Computed values

Task: estimate the LAK on r²SCAN geometries result for an O atom (bonded to 3 In and 1 Zn at 2.08 to 2.24 Å) in a-In–Ga–Zn–O with cation ratio In:Ga:Zn = 3:2:1 (quenched, defect-free, sample ID 4) (remark: such values missed their lab check; a learned potential made the glass).
Answer: ¹⁷O quadrupolar coupling constant C_Q 3.25 MHz